First-principles data

According to PBEsol, Si substituting for Al in CoAl (space group P213) (6.25% Si) has an electronic density of states near the Fermi level (within about 0.4 eV) of 0.882 states/eV per atom.